First-principles data

Calculations on MnNb4N5 [R-3m] (species: N2, start: crystal) with DFT-r2SCAN yield a total mass fraction releasable as N2 of 14.1 %.